Computed values

[r2SCAN meta-GGA] TiNbVN3 in #8: calculated energy gap = 0.00 eV
[r2SCAN meta-GGA] BaAl2Te2Se2 in Pnc2 (remark: doubtful): CBM effective mass = 0.41 m_e
[r2SCAN meta-GGA] HfPdGe in F-43m: formation enthalpy = -0.80 eV/atom
[PET-MAD-S 1.6 (machine-learned potential)] ScZrSi2P2 in #99: cell volume per atom = 17.3 Å3/atom
[PET-OMAD-S (machine-learned potential)] CuLu3Sb2Te2 in #115: lowest zone-center optical phonon frequency (negative if imaginary) = -37.63 cm^-1
[PET-OMAD-S (machine-learned potential)] Au3Zn2Al in #65: cell volume per atom = 15.5 Å3/atom
[PET-OMat-S (machine-learned potential)] ordered Ga0.75Al0.25As0.5Sb0.5 in #156: formation enthalpy = -0.24 eV/atom
[rVV10] hafnium(IV) chloride (HfCl4) in #121, fixed TiCl4 cell: calculated minimum direct energy gap = 4.573 eV